First-principles data

At the DFT (r2SCAN) level, beryllium diffusion by exchange with a vacancy in hexagonal titanium silicocarbide (space group No. 194) (on Si's site, paired with a vacancy of Si) shows a QTAIM (Bader) net atomic charge of Be at the saddle point of -0.03 e, a μ(Be) at the transition state of 0 μB, a saddle-point relaxation volume of 0.2 Å³, a shortest Be-Si interatomic distance at the saddle point of 2.26 Å and a shortest Be-Ti interatomic distance at the saddle point of 2.49 Å. According to HISS, lead substituting for cadmium in zincblende cadmium(II) telluride (net spin 1 μB at charge +1 and 0 μB at charge 0) (remark: such values missed their lab check) has a vertical emission energy for radiative electron capture at charge state +1 of 1.02 eV, a vertical absorption energy for exciting an electron from the defect at charge 0 to the conduction band of 1.49 eV, an Eem^vert (h⁺ capture, initial q = 0) of 0.36 eV and a vertical photoionisation energy for hole release from charge state +1 of 0.83 eV. At the DFT (r2SCAN) level, an isolated [0001] wire in vacuum, 1.06 nm in diameter, of trigonal Ni₂Al₃ (space group No. 164) (32 atoms per repeat, as Al19Ni13) shows a Fermi-level DOS per atom of 0.615 states/(eV atom). At the DFT (r2SCAN) level, Li migration by the interstitial mechanism in Zr (space group P63/mmc) (remark: this method missed its lab check) shows an E_saddle,max − E_sub of 1.78 eV. At the DFT (r2SCAN) level, technetium substituting for aluminum in sapphire (aluminium oxide) (in its lowest form at each charge) (remark: not checked against measurements) shows a defect relaxation volume in charge state +1 at EF = E_VBM of 7.3 Å³ and a defect relaxation volume in charge state +1 at EF = E_CBM of 15.3 Å³. At the rev-vdW-DF2//r2SCAN+rVV10 level, the reaction AlMe2* → AlMe* + Me* (further dissociation; following AlMe3 → AlMe2* + Me*; the grafted Al is bonded to two O of the surface) on bare m-HfO₂(1̄11) (1.31 nm² cell) (remark: not checked against measurements) shows a total-energy change on reaction of 0.84 eV and a reaction energy (to the product, at the best site found) of 0.74 eV. At the DFT (r2SCAN) level, Be-doped Ge (Fd-3m, 6.8×10²⁰ cm⁻³, 1.56 at.% substitutional Be) (periodic array of neutral dopants, at the undoped r2SCAN lattice, no spin-orbit coupling, conduction band edge taken at L) (remark: the same calculation in HSE06 missed its lab check) shows an optical band gap widening of 0.930 eV, a m*_opt (holes) of 0.318 m_0 and an unscreened plasma energy ħω_p of 2.43 eV. At the HISS level, silver substituting for indium in bixbyite indium sesquioxide (space group No. 206) (on the In site with 6 O neighbours at a mean 2.18 Å, net spin 1 μB at charge +1 and 0 μB at charge 0, in a metastable form at charge 0) (remark: the host also self-traps holes; such barriers missed their lab check, and real ones can be far lower) shows an Eb,p (classical, CC diagram, q = 0 before capture) of 0.04 eV and an activation barrier for capture of a hole at charge 0, Marcus model of 0.02 eV. At the LAK on r2SCAN geometries level, a Ga atom (bonded to 4 O; 3.45 Å from the defect) at interstitial H (charge +1; as a hydroxyl; nearest metals In at 2.7 Å, In at 2.7 Å, In at 2.8 Å, Ga at 3.0 Å and Ga at 3.4 Å) in a-InGaO (In:Ga = 1:1) (remark: such values missed their lab check; a learned potential made the glass) shows a ⁷¹Ga quadrupolar coupling constant C_Q of 18.5 MHz. At the DD-PBE0 on HSE06 geometries level, aluminum substituting for zirconium next to nitrogen substituting for oxygen in hafnium zirconate (space group No. 7) (polar orthorhombic phase, Hf and Zr in alternate (001) planes, charge +1, spin 1/2, on the O site with 1 Hf and 2 Zr at a mean 2.11 Å, about C1 symmetry, nucleus: Hf with 7 O at 2.05 to 2.27 Å, 3.06 Å from the atom with the most spin) shows a spin density integrated over the atom's Voronoi cell of 0.009 electrons. According to DFT (r2SCAN), C_O with added H near the a-SiO₂/a-InGaZnO₄ interface (1.7 Å into the amorphous InGaZnO4 from interface 1) (remark: one site in one model; includes a wider rearrangement of the stack; an unsure charge correction; the passivant doesn't stay bonded at the defect; not checked against measurements) has an energy released on binding a free H atom, with the defect in charge state +4 both before and after of 1.20 eV. According to DD-PBE0 on HSE06 geometries, silicon substituting for lanthanum next to a vacant lanthanum site in A-type lanthanum(III) oxide (charge -1, spin 1/2, about C1 symmetry, nucleus: La with 7 O at 2.35 to 2.67 Å, 2.49 Å from the atom with the most spin, mean of 2 alike) (remark: this charge is never the stable one) has a spin density integrated over the atom's Voronoi cell of -0.008 electrons.